Task: estimate the r²SCAN+U result for Li<sub>3</sub>VSiO<sub>4</sub>(CO<sub>3</sub>) (space group P2<sub>1</sub>/m).
Answer: magnetization M 0.0 μB/atom

Task: estimate the r²SCAN+rVV10 result for K<sub>3</sub>Ce<sub>2</sub>VSe<sub>6</sub> (space group C2/m).
Answer: magnetization M 0.0 μB/atom

Q: What does r2SCAN give for V<sub>6</sub>FeAl (space group Amm2)?
A: The magnetization M is 0.0 μB/atom.

Q: What does r²SCAN+U give for CaCrO<sub>3</sub> (space group C2/c)?
A: The magnetization M is 0.0 μB/atom.

Q: What does r2SCAN give for Ti<sub>6</sub>In<sub>2</sub>N (space group P-3m1)?
A: The magnetization M is 0.0 μB/atom.

Task: estimate the r²SCAN+rVV10 result for LiSrGdTe<sub>3</sub> (space group Cmcm).
Answer: magnetization M 0.0 μB/atom

Task: estimate the r2SCAN result for YbRhO<sub>3</sub> (space group Cmcm).
Answer: magnetization M 0.0 μB/atom

Task: estimate the r2SCAN result for MoPt<sub>12</sub>Cu<sub>3</sub> (space group P4/mmm).
Answer: magnetization M 0.0 μB/atom